First-principles data

* hexagonal BN, pair made of a vacant boron site and carbon on the boron site, at the measured lattice, charge 0, spin 1, about Cs symmetry, nucleus: B with 3 N at 1.39 to 1.47 Å, 3.95 Å from the atom with the most spin: DD-PBE0 on HSE06 geometries (remark: not fully relaxed) isotropic ¹¹B hyperfine coupling constant -6.55 MHz, dipolar hyperfine coupling T of ¹¹B (A∥ = a_iso + 2T) 3.35 MHz, CQ(¹¹B) 3.40 MHz, atomic spin population (Voronoi partitioning) -0.002 electrons